DFT results

We ran optB86b-vdW on Mg2Sc2Pd5Pt7 in I-42m, No. 121 (remark: doubtful: it includes the strain energy of another functional's geometry) and found that its formation energy is -0.77 eV/atom. When a Te_i× center in ordered MoS1.5Te0.5 in P2/m, No. 10 (supercell size: 24 atoms, reference: pure elements) is calculated with r²SCAN+D3(BJ) (remark: doubtful: the cell, or its vacuum, may be too small for this result), the formation energy is 2.44 eV. When a Pt_Pd center in half-Heusler ZrPdGe (1 of 16 replaced) is calculated with GW (G0W0@PBE), the calculated widest gap near the Fermi level is 0.912 eV and the calculated gap between filled and empty levels is 0.912 eV. When Pb substituting for In in TiAl3-type Pd3In in I4/mmm (1 in 8) is calculated with PET-MAD-S 1.6 (machine-learned potential), the substitution energy is 0.78 eV.